Calculated properties

ωB97M-V//ωB97X-D3(BJ) gives the gas-phase dissociative ionization e⁻ + IrCl2Br2 → IrClBr2 + Cl⁺ + 2 e⁻ (remark: not checked against measurements; a ground state's spin is unsure) a thermochemical threshold energy at 0 K of 15.17 eV. PBE0-D3(BJ)/SMD//B3LYP-D4 predicts that the aqueous hydrolysis of the Si-N bond of Si(NH2)3-NHSiH3 (Si3N4 cluster model) assisted by ethylenediamine (EDA) (3 further explicit waters, etchant at 1 mol/L, associative path) (remark: this method missed its lab check; the change with temperature is unreliable; probably overstates the barrier, as another protonated group would leave first; ωB97M-V's Si-N barriers are far below those from measured etch rates) has a log10 of the Eyring rate per bond in s⁻¹ (80 °C, 1 mol/L of etchant) of 1.6. LAK on r2SCAN geometries gives an In atom (neighbours O at 2.14, 2.16, 2.18, 2.30, 2.39 and 2.54 Å; nearest metal In at 3.04 Å; 4.88 Å from the defect) at an O vacancy (charge +1; the missing O was bonded to 3 In and 1 Ga; nearest metals In at 2.0 Å, In at 2.2 Å, In at 2.3 Å, Ga at 2.9 Å and Zn at 3.2 Å) in amorphous In-Ga-Zn oxide (In:Ga:Zn = 3:1:2) (remark: not checked against measurements; a learned potential made the glass; the isotropic part lacks core polarization; this form is never the stable one in HSE06) an isotropic ¹¹⁵In hyperfine coupling of 42.5 MHz, a principal ¹¹⁵In hyperfine value (smallest in size) of 42.1 MHz, a principal ¹¹⁵In hyperfine value (middle in size) of 42.7 MHz and a principal ¹¹⁵In hyperfine value (largest in size) of 42.7 MHz. PBEsol ΔSCF on r2SCAN+rVV10 geometries gives a surface O atom (bonded to Si, and to Hf of the adsorbate; 0.2 Å below the adsorbate-free surface's top heavy atom) beside the adsorbed product of the step O-H* + HfCl4 → O-HfCl3* + HCl on dehydrated a-SiO2 (strained, exposed Si sites, 1.4 free OH nm⁻²) (coverage 0.69 per nm²) (remark: its lab check passed, but had no case like this; one small patch, and a learned potential made the glass; the surface is metastable, as it has a lower form; the product may have lower forms) a core-level O 1s binding energy (from the vacuum level of the adsorbate-free surface, calibrated to one measured line) of 537.67 eV and a core-level O 1s binding-energy shift (relative to the substrate's own line) of -0.51 eV. PBEsol on HSE06 geometries predicts that the Ag_Ga defect in ZnGaInO4 (P2/m) (Ga and Zn ordered in rows, charge +1, spin 1/2, about Cs symmetry, nucleus: In with 6 O at 2.13 to 2.23 Å, 4.86 Å from the atom with the most spin, mean of 2 alike) has a net spin on the atom (in its Voronoi cell) of 0.000 electrons. ωB97M-V/SMD//B3LYP-D4 with 12 explicit outer waters gives the aqueous half-reaction [MoCl(OH)4(H2O)]⁻ + H⁺ + e⁻ ⇌ [MoCl(OH)3(H2O)2]⁻ (remark: the method's mean absolute error on like measurements is 0.19 V) a standard reduction potential vs SHE of -0.10 V. ωB97M-V without VV10//ωB97X-D3(BJ) predicts that gaseous GaMeI (name: iodo(methyl)gallium) has a dipole moment of 2.50 D. ωB97M-V//ωB97X-D3(BJ) predicts that the homogeneous gas reaction in which GeH4 and SiH2Cl2 swap ligands to yield GeH3Cl and SiH3Cl (remark: not checked against measurements) has an activation enthalpy at 298 K (from separated reactants, singlet path) of 185.2 kJ/mol. r2SCAN predicts that a freestanding 1.84-nm-thick (111)-oriented thin film of CoSi2 (Fm-3m) (18 atomic layers, both faces Si-terminated and cut 0.77 Å above the next Co layer) has a relaxed interlayer spacing (layers 1 and 2 from the top) of 0.657 Å, a relaxed interlayer spacing (layers 2 and 3 from the top) of 0.774 Å and a relaxed interlayer spacing (layers 3 and 4 from the top) of 1.515 Å. RPBE on rescaled PBEsol geometries predicts that the crystal surface cut parallel to the (2 1 -3) plane of MoSi2 (C11b structure, unreconstructed, vicinal to (110)) (remark: not checked against measurements) has a work function of 4.05 eV. PBEsol + defect scattering theory gives Rh on Ru's site in RuAl (Pm-3m) (remark: not checked against measurements) a residual resistivity in the dilute limit of 0.668 μΩ cm per at.%. rev-vdW-DF2//r2SCAN+rVV10 predicts that the reaction [C5H7O2]* + Ru(EtCp)2 → EtCp* + [C5H7O2]Ru(EtCp)* (Ru(EtCp)2 = bis(ethylcyclopentadienyl)ruthenium) at a full inhibitor layer of acetylacetone (enol) (bound by Hacac + OH* → C5H7O2* + H2O; 3.1 per nm²) on non-crystalline Ta2O5 with 4.7 surface OH groups per square nanometer (1.27 nm² cell) (remark: not checked against measurements; a higher saddle may lie on the way; from a constrained structure, not a true saddle; one patch of a glass that a learned potential made; the constraint may raise the top; the slab has a lower form) has a transition-state energy (relative to the separated reactants) of 3.60 eV. r2SCAN predicts that AlN (wurtzite), In content 50% of cation sites (stress-free, one quasi-random Al24In24N48 cell, uniform polarization reversal through the layered hexagonal structure) (remark: the same calculation in r2SCAN+rVV10 missed its lab check; real films switch at far lower fields) has an intrinsic coercive field from the path's steepest slope (forward) of 34.7 MV/cm and an intrinsic coercive field from the path's steepest slope (backward) of 34.9 MV/cm. LC-ωPBE-D3(BJ)/SMD//B3LYP-D4 gives the breaking of the Ga-As bond in a cluster model of GaAs, GaCl2(H2O)-AsH2, on reaction with HBr in the aqueous phase (3 further explicit waters, etchant at 1 mol/L, its parts already together, a path on which the metal first binds the new group) (remark: this method missed its lab check; includes the metal's uptake of water; the metal may hold too few waters) a Gibbs energy of the reactant complex relative to the separated reactants (25 °C) of 6.1 kJ/mol, a Gibbs energy of the first transition state relative to the separated reactants (H transfer, 25 °C) of 29.8 kJ/mol, a Gibbs energy of the first intermediate relative to the separated reactants (with the bond whole and no new group other than water on the metal, 25 °C) of -4.4 kJ/mol, a Gibbs energy of the second transition state relative to the separated reactants (Ga-Br forms, 25 °C) of 19.8 kJ/mol, a Gibbs energy of the second intermediate relative to the separated reactants (with the bond whole and a new group other than water on the metal, 25 °C) of -10.1 kJ/mol and a Gibbs energy of the product complex relative to the separated reactants (25 °C) of -28.3 kJ/mol. HSE06 gives Ga_Si-In_Si in Si-I (charge -1, spin 1/2, about C3v symmetry, nucleus: Si with 4 Si at 2.34 to 2.36 Å, 6.19 Å from the atom with the most spin, mean of 3 alike) (remark: the isotropic part lacks core polarization) a principal ²⁹Si hyperfine value (smallest in size) of -11.3 MHz, a principal ²⁹Si hyperfine value (middle in size) of -11.8 MHz and a principal ²⁹Si hyperfine value (largest in size) of -20.6 MHz. PBEsol + Boltzmann transport gives Pmmn Cu3Al(100) with 7.6 O atoms per nm², deposited at random and annealed (mean of 2 samples, 92 Å² surface cell, with the a axis shorter than b) (remark: the same calculation in r2SCAN missed its lab check on pure metals) a diffuseness 1 - p of electron scattering (share of drift momentum lost, 0 if specular) of 0.688, an added resistivity times thickness per surface of a thick film (averaged over current directions) of 11.10 μΩ cm nm, an added resistivity times thickness per surface of a thick film (current along [001]) of 10.91 μΩ cm nm and an added resistivity times thickness per surface of a thick film (current along [010]) of 11.27 μΩ cm nm.